DFT results

Task: estimate the PBEsol+DMFT result for the Cr_{Co} defect in trigonal CoPtF6 (P-31c) (25% Cr).
Answer: largest local d moment surviving at long times in the paramagnet 2.965 Bohr magnetons and maximum instantaneous local moment of a d shell 3.059 Bohr magnetons

Task: estimate the PBEsol+DMFT result for tetragonal FeNi2InC (P4/mmm) (remark: not the ground state).
Answer: largest local d moment surviving at long times in the paramagnet 1.174 Bohr magnetons and maximum instantaneous local moment of a d shell 2.022 Bohr magnetons

Q: What does PBEsol+DMFT give for a (100)-oriented film of Hf2IrCo2 (about 10 Å thick (on the ordered crystal's own axes))?
A: The largest local d moment surviving at long times in the paramagnet is 1.225 Bohr magnetons, the maximum instantaneous local moment of a d shell is 1.705 Bohr magnetons and the quasiparticle mass enhancement is 2.333.

Task: estimate the PBEsol+DMFT result for cubic Ba2TiNbO6 (Fm-3m).
Answer: largest local d moment surviving at long times in the paramagnet 0.167 Bohr magnetons and maximum instantaneous local moment of a d shell 1.424 Bohr magnetons